Calculated properties

According to WC, Ba2Zn3CdO6 [C2] (remark: doubtful) has a hole conductivity effective mass (directional harmonic mean) of 0.983 m_e.
According to r²SCAN+D3(BJ), Hf3 S3 Se2 Te1 [P1, no. 1] has a hole conductivity effective mass (directional harmonic mean) of 0.324 m_e, a max. Γ phonon freq. (computed cell) of 307.6 cm-1 and a ΔE_mix vs. R3 Hf3Se5Te and R3 Hf3S5Te of -0.033 meV/atom.
At the PBEsol level, Bi3 K3 S1 Se3 Te2 [Cm, no. 8] (remark: doubtful) shows a hole conductivity effective mass (directional harmonic mean) of 0.717 m_e.
At the PBEsol level, Ba1 Bi1 Br1 Ca1 [R-3m, no. 166] (remark: doubtful: two programs disagree under PBEsol) shows a hole conductivity effective mass (directional harmonic mean) of 1.355 m_e.
According to HSE06+D3(BJ), Ga2 Se5 [C2/m, no. 12] has a hole conductivity effective mass (directional harmonic mean) of 0.349 m_e, a VRH shear modulus G of 19.77 GPa, an E_Hill of 48.03 GPa and a Poisson's ratio (Voigt–Reuss–Hill average) of 0.215.
At the MS0 level, In2AlGaTeSe3 [Cm] shows a hole conductivity effective mass (directional harmonic mean) of 0.600 m_e.
According to r2SCAN, Br4 K2 Sn1 [C2/m, no. 12] has a hole conductivity effective mass (directional harmonic mean) of 1.014 m_e.
According to r2SCAN, Sc2InGa3N6 [P-3m1] has a hole conductivity effective mass (directional harmonic mean) of 0.745 m_e.
At the HSE06 level, CaIn2S3O [Cm] (remark: doubtful) shows a hole conductivity effective mass (directional harmonic mean) of 0.652 m_e.
At the TM level, Al4 As1 P1 Sb2 [Amm2, no. 38] shows a hole conductivity effective mass (directional harmonic mean) of 0.247 m_e.
According to r2SCAN, Ba4Li3AgSb4 [Imm2] has a hole conductivity effective mass (directional harmonic mean) of 0.245 m_e.
According to PBEsol, Co4 Ge1 Nb2 Si3 Ta2 [I-42m, no. 121] (remark: doubtful) has a hole conductivity effective mass (directional harmonic mean) of 0.606 m_e.